| Crystal | Space group | Case | experiment | Method | Result |
|---|---|---|---|---|---|
| ScB<sub>2</sub>N<sub>3</sub> | P6<sub>3</sub>/mmc, hexagonal | - | - | rev-vdW-DF2 | mass per unit volume 3.618 g/cm3; nearest-neighbor distance averaged over all atoms 1.840 Å; unit-cell parameter a 2.575 Å; c lattice constant 17.36 Å; average of the 6 shortest interatomic distances from the Sc site 2.436 Å |
| NaSnN | P6<sub>3</sub>mc, hexagonal | - | - | revPBE | calculated smallest direct gap 1.183 eV |
| Cu<sub>2</sub>RhPt | P3m1, trigonal | - | - | MACE-MPA-0 (machine-learned potential) | stiffness matrix element C44 46.02 GPa; ν<sub>VRH</sub> 0.339; polycrystalline longitudinal sound velocity 4.537 km/s; polycrystalline transverse sound velocity 2.242 km/s; Debye temperature (elastic) 312.9 K |
| Ni3Si | Pm-3m | - | - | SevenNet-0 (machine-learned potential) | volume 10.7 Å3/atom |
| lanthanum scandate (LaScO<sub>3</sub>) | P3m1, trigonal | - | LaScO3 (Pnma): static permittivity 30 (298 K) | DFT-PBEsol | static ε<sub>r</sub> 23.7 |
| HfVMo2 | P2/m | - | - | DFT-PBEsol | mass per unit volume 11.02 g/cm3; nearest-neighbor distance averaged over all atoms 2.658 Å; unit-cell parameter a 2.851 Å; cell parameter along the b axis 4.308 Å; c lattice constant 5.244 Å; angle between the a and c axes of the conventional cell 99.61 deg |
| MnGa | Pm-3m, cubic | - | - | DFT (r2SCAN) | average DOS within approximately ±0.2 eV of the Fermi level 0.537 states/eV per atom; mean carrier speed at the Fermi energy 4.923 10⁵ m/s; spin polarisation of the electronic states near the Fermi level -56.29 %; largest local spin magnetic moment μ<sub>spin</sub> 3.515 μB |
| ScB<sub>5</sub>P<sub>6</sub> | Amm2, orthorhombic | - | - | rev-vdW-DF2 | average DOS within approximately ±0.4 eV of the Fermi level 0.240 states/eV per atom |
| AgIn<sub>2</sub> | R-3m, rhombohedral | - | - | DFT-PBE | formation energy from the elements 0.05 eV atom⁻¹ |
| LaAuAl<sub>3</sub> | I4mm, tetragonal | at 6 GPa | - | BLYP | softest optical mode frequency at q = 0 (negative if unstable) 73.68 cm-1 |
| MnFe<sub>4</sub>Pt<sub>2</sub>Ni<sub>3</sub> | Pm, monoclinic | +1% uniaxial strain along [010], other dimensions held | - | DFT-PBE | calculated E<sub>g</sub> 0.00 eV |
| TiCrC<sub>2</sub> | R-3m, rhombohedral | -2.4% uniaxial strain along [0001] | - | DFT-PBEsol | strain averaged over the two transverse directions 0.609 % |